| Crystal | Symmetry | Case | Method | Remark | Result | lab value |
|---|---|---|---|---|---|---|
| TaZr2TiO8 | C2/m | - | r²SCAN | doubtful: it includes the strain energy of another functional's geometry | ΔH_f -3.43 eV per atom | - |
| NaLiSe2 | P63/mmc | - | HSEsol | - | calculated energy gap 1.26 eV | - |
| La2ZnTi3O10 | I-4m2 | at 12 GPa | r2SCAN+rVV10 | - | calculated energy gap 2.08 eV | - |
| WMo2ReS8 | P3m1 | +2% (0001) biaxial strain | PBE+D3(BJ) | - | highest spin magnetic moment among all atomic sites 0.432 Bohr magnetons; energy relative to the unstrained structure 7.626 meV atom⁻¹; average of the two in-plane principal stresses (tension taken as positive) 3.964 GPa | - |
| Sn3PtS8 | P-3m1 | fixed Sn3PtSe8 cell | rVV10 | - | nearest-neighbor distance averaged over all atoms 2.640 Å; average of the 3 shortest interatomic distances from the S site 2.640 Å | - |
| HfTaSi2 | R-3m | -2% uniaxial deformation along [11-20] | PET-OMat-S (machine-learned potential) | - | atomic volume 18.0 Å^3/atom | - |
| BaGeO2 | - | sheet | WC | - | hole effective mass (harmonic mean over directions) 1.882 m0 | - |
| indium(I) iodide | Cmcm | - | PBE | - | ΔH_f -0.58 eV per atom | formation enthalpy = -116.3 kJ/mol (298 K) |